DFT-HSE06 gives an interstitial H<sub>2</sub> molecule in amorphous In-Ga-Zn oxide (In:Ga:Zn = 5:1:3) (averaged over sites lining the voids) (remark: a learned potential made the glass; not checked against measurements) a lowest single-hop barrier (charge 0, H2 moves to another place) of 1.07 eV.